We ran HSE06 trap levels in a multiphonon trap-assisted tunnelling and Tsu-Esaki device model on three-coordinate F in the HfO₂ layer of a HfO₂ (4.6 nm)/SiO₂ (1.6 nm) gate stack with an interface dipole of +0.2 V and found that its log10 of the gate leakage in A/cm² is -6.03.